First-principles data

| formula | method | remark | zero-frequency dielectric constant |
|---|---|---|---|
| glassy ZrO2-Al2O3-HfO2 (molar ratio 72.2:18.3:9.5) | r²SCAN | a learned potential made the glass | 19.8 |
| glassy Te37Ge27Se26S10 | r²SCAN | a learned potential made the glass | 16.2 |
| glassy Al0.48Hf0.42Si0.05Zr0.05O1.01N0.5 | r²SCAN | a learned potential made the glass | 15.2 |
| glassy Se48As35Ge17 | r²SCAN | a learned potential made the glass | 11.3 |
| glassy HfO2-TiO2-WO3 (molar ratio 57:23:20) | r²SCAN | a learned potential made the glass | 18.0 |
| glassy Se64Ge18Sb18 | r²SCAN | a learned potential made the glass | 13.4 |
| glassy Al2O3-La2O3 (44 mol% La2O3, balance Al2O3) | r²SCAN | a learned potential made the glass | 15.3 |
| amorphous Sn8Se92 | r²SCAN | a learned potential made the glass | 9.14 |
| glassy Sb46Se33Te21 | r²SCAN | a learned potential made the glass | 41.7 |
| glassy Te34Ge30As27Sb9 | r²SCAN | a learned potential made the glass | 22.2 |
| glassy Te44Ge32As24 | r²SCAN | a learned potential made the glass | 21.7 |
| glassy Se43Te31Ge26 | r²SCAN | a learned potential made the glass | 11.7 |
| amorphous Hf79Zr21 oxynitride with 7% N | r²SCAN | a learned potential made the glass | 22.2 |
| glassy SnO2-In2O3-Ga2O3 (17 mol% In2O3 and 8.8 mol% Ga2O3, balance SnO2) | r²SCAN | a learned potential made the glass | 15.1 |
| glassy SiO2-Na2O (molar ratio 85.1:14.9) | r²SCAN | a learned potential made the glass | 5.15 |
| glassy ZrO2-PbO-La2O3-TeO2 (molar ratio 32:23.2:10.5:34.3) | r²SCAN | a learned potential made the glass | 18.1 |
| amorphous As20Ge17Te63 | r²SCAN | a learned potential made the glass | 24.8 |
| glassy La0.64Al0.24Hf0.06Zr0.06O1.1N0.31 | r²SCAN | a learned potential made the glass | 25.7 |
| amorphous Zr66Sc22Al6Nb6 oxide | r²SCAN | a learned potential made the glass | 22.6 |
| glassy Se41Ge23As18Te18 | r²SCAN | a learned potential made the glass | 11.9 |
| glassy Al2O3-Y2O3 (25 mol% Y2O3, balance Al2O3) | r²SCAN | a learned potential made the glass | 11.3 |
| glassy Si0.68Ca0.32O0.89N0.52 | r²SCAN | a learned potential made the glass | 8.46 |
| amorphous In72Sn22Zn6 oxide | r²SCAN | a learned potential made the glass | 15.9 |
| amorphous Ge25Sb5Se70 | r²SCAN | a learned potential made the glass | 8.75 |